DFT results

r²SCAN+rVV10 run on a-SiO2 (4.1 OH/nm²), band of the antisymmetric deformation of SiH3 bonded to O (2 modes per cell) at the reacting site after the step O-H* + SiH3(NiPr2) → O-SiH3* + HNiPr2, computational cell 1.5 nm² in area (remark: such values missed their lab check in r2SCAN+rVV10; one small patch, and a learned potential made the glass; the product may have lower forms) finished: harmonic wavenumber of the band's lowest mode = 952 cm-1, harmonic wavenumber of the band's highest mode = 963 cm-1, harmonic wavenumber (as seen by a field normal to the surface) = 961 cm-1, harmonic wavenumber (as seen by a field parallel to the surface) = 953 cm-1